Computed values

Crystal & Space group & Case & Functional & Remark & Result \\
\hline
Pd4Au3 & Immm & (010) surface, 9.9 Å film & HISS & - & D(E) averaged from about 0.2 eV below to about 0.2 eV above E_F 0.402 states/eV per atom \\
SnPd2Ca & P63/mmc & (10-10) facet, film 3.9 angstroms in thickness & HSE06 hybrid DFT & doubtful & D(E) averaged from about 0.2 eV below to about 0.2 eV above E_F 0.433 states/eV per atom \\
TaWVC3 & P3m1 & (11-20) facet, film 4.6 angstroms in thickness & rev-vdW-DF2 & - & D(E) averaged from about 0.2 eV below to about 0.2 eV above E_F 0.608 states/eV per atom \\
ordered ZrS0.5Se0.5Te & Pm & atomically thin sheet, number of layers: 2 & r2SCAN+D3(BJ) & - & D(E) averaged from about 0.2 eV below to about 0.2 eV above E_F 0.113 states/eV per atom \\
AgCaGe2 & - & thin (010)-oriented layer, thickness t ≈ 8 Å (ordered-cell indices), Au substitution at the outermost Ag sites & r2SCAN meta-GGA & - & D(E) averaged from about 0.2 eV below to about 0.2 eV above E_F 0.434 states/eV per atom \\
Sr2AlO4 & I4/mmm & (001) surface, 18.7 Å film & HISS & - & D(E) averaged from about 0.2 eV below to about 0.2 eV above E_F 0.745 states/eV per atom \\
Co4LaCaAs4 & P4/mmm & (101) facet, film 14.8 angstroms in thickness & vdW-DF2 & - & D(E) averaged from about 0.2 eV below to about 0.2 eV above E_F 0.642 states/eV per atom; DOS spin polarization near E_F 14.40 %; maximum local spin moment 0.679 μB \\
ScRh6Ga5 & Cmmm & (010) surface, 12.8 Å film & r2SCAN meta-GGA & - & D(E) averaged from about 0.2 eV below to about 0.2 eV above E_F 0.366 states/eV per atom \\
IrV3Zr2 & P63/mmc & (10-10) facet, film 8.9 angstroms in thickness & r2SCAN+SOC & - & D(E) averaged from about 0.2 eV below to about 0.2 eV above E_F 1.178 states/eV per atom \\
CrMoW & P4/nmm & (100) facet, film 4.6 angstroms in thickness & HSE06 hybrid DFT & doubtful & D(E) averaged from about 0.2 eV below to about 0.2 eV above E_F 0.744 states/eV per atom \\
Al4CoGd2Ge2 & I4/mmm & (001) facet, film 9.7 angstroms in thickness & r2SCAN meta-GGA & - & D(E) averaged from about 0.2 eV below to about 0.2 eV above E_F 0.423 states/eV per atom; maximum local spin moment 7.178 μB \\
Ir7Rh3 & C2/m & - & r2SCAN+SOC & - & D(E) averaged from about 0.2 eV below to about 0.2 eV above E_F 0.970 states/eV per atom \\